Crystal  Symmetry  System  Theory  Remark  Substitution energy [eV]
Al₅Ga₃N₄P₄  Pm  germanium dopant on a gallium site (next to 3 N and 1 P), substitution level 1/6  r2SCAN meta-GGA  -  1.38
Ba2Ga3Al4Ge  P-4m2  Bi substituting for Ge, 1 in 4  HSE06 hybrid DFT  -  0.54
WMoS2Se2  Pmn21  Ga substituting for W, 1 in 4  r2SCAN+rVV10  -  4.17
Hf₂S₈SnTa  P3m1  titanium dopant on a hafnium site (site 2 of 2), substitution level 1/8  rVV10  -  0.84
AlIn₄Sb₅  I4̄  titanium dopant on an aluminum site, substitution level 1/4  BEEF-vdW  doubtful: it includes the strain energy of another functional's geometry  0.81
GaPd₂RhSc₄  R3̄m  silver dopant on a palladium site, substitution level 1/8  DFT (PBEsol)  -  1.13
YbBr₂ (ytterbium(II) bromide)  Pbcn  lutetium dopant on an ytterbium site, substitution level 1/8  DFT (PBEsol)  doubtful: a missing or small moment may come from starting with too little spin, or none  2.07
KCdCl₃ (potassium cadmium trichloride)  Imma  oxygen dopant on a chlorine site (4-fold site), substitution level 1/18  r2SCAN meta-GGA  -  2.12